Simulation summary

(001)-oriented rock-salt lead selenide surface (Fm-3m), film thickness 15.5 Å
functional: WC
valence band maximum below the vacuum level: 4.60 eV

LuInAsCl, neutral chlorine vacancy in a sheet, cell size N_atoms = 36
functional: GGA-PBEsol
remark: doubtful
valence band maximum below the vacuum level: 3.69 eV

Sb2SeTe2, neutral Te-on-Se antisite in a sheet, 35-atom cell
functional: r2SCAN meta-GGA
remark: doubtful
valence band maximum below the vacuum level: 5.46 eV

(11-20)-oriented InGaAs2 surface (P3m1), film thickness 8.4 Å
functional: GGA-PBE
valence band maximum below the vacuum level: 5.11 eV